DFT results

Ca3Au2Ge3 (space group Cmcm)
functional: r2SCAN
bulk resistivity times mean free path along the axis where the product is largest: 39.1 ×10⁻¹⁶ Ω m²

Au8Ga2Sn (space group C2/m)
functional: r2SCAN
ε_2 at 0.5 eV excluding the intraband (Drude) term: 104
ε_2 at 0.75 eV excluding the intraband (Drude) term: 66
ε_2 at 1 eV excluding the intraband (Drude) term: 46
ε_2 at 1.25 eV excluding the intraband (Drude) term: 38
ε_2 at 1.5 eV excluding the intraband (Drude) term: 30
ε_2 at 2 eV excluding the intraband (Drude) term: 16

Li2TeS3 (space group P2_1/c)
functional: r2SCAN
hole effective mass at 2° from the a axis: 0.38 m0
hole effective mass along b: 0.70 m0
m_h at 2° to the (001) plane normal: 0.79 m0

Zn7GaAl4 (space group P-3m1)
functional: r2SCAN
colour parameter L*: 93
CIELAB a* (+ red, − green): 1
CIE 1976 b* coordinate: -2
C* (CIELAB color): 2

LiScPu2S4 (space group P2/m)
functional: r2SCAN
PDOS(E_F) of scandium 3d orbitals per eV per atom of Sc: 0.22
PDOS(E_F) of plutonium 6d orbitals per eV per atom of Pu: 0.089
PDOS(E_F) of plutonium 5f orbitals per eV per atom of Pu: 0.87
PDOS(E_F) of sulfur 3p orbitals per eV per atom of S: 0.031

LaPt2Al2 (space group I4/mmm)
functional: r2SCAN
colour parameter L*: 81
CIELAB a* (+ red, − green): 5
CIE 1976 b* coordinate: 21
C* (CIELAB color): 21

Sr8Bi5Cl (space group I-4)
functional: r2SCAN+rVV10
computed E_g^dir (with SOC): 0.42 eV

KLiReF6 (space group P-31c)
functional: r2SCAN
V_zz at the K nucleus: -2.10 ×10²¹ V/m²
quadrupole asymmetry parameter for potassium: 0.00
abs(C_Q) for K: 3.06 MHz
highest nuclear quadrupole resonance frequency of potassium: 1.53 MHz
V_zz at the Li nucleus: -0.009 ×10²¹ V/m²
quadrupole asymmetry parameter for lithium: 0.00

YPd8Cu4 (space group I4/mmm)
functional: r2SCAN
V_zz at the Y nucleus: -0.94 ×10²¹ V/m²
quadrupole asymmetry parameter for yttrium: 0.00
V_zz at the Cu nucleus: 1.85 ×10²¹ V/m²
quadrupole asymmetry parameter for copper: 0.18
abs(C_Q) for Cu: 9.85 MHz
highest nuclear quadrupole resonance frequency of copper: 4.95 MHz

RuAgAs (space group P4/nmm)
functional: HSE06
computed band gap: 0.00 eV

TiTaPt2 (space group P4/mmm)
functional: r2SCAN
absorption cross section per unit volume of a small sphere in water from 400 to 700 nm: 14 μm²/μm³
absorption cross section per unit volume of a small sphere in water from 700 to 1350 nm: 4.6 μm²/μm³

Mg2Ag3In (space group Cmmm)
functional: r2SCAN
average Bader charge of Mg: 1.57 e
average Bader charge of Ag: -1.08 e
average Bader charge of In: 0.11 e